[rev-vdW-DF2] CHCHCCHCHCHCO* fragmentation step giving CHCHCHCCHCH* + CO* on an Rh(100) slab (remark: this method missed its lab check): barrier height from the adsorbed reactant to the transition state = 0.88 eV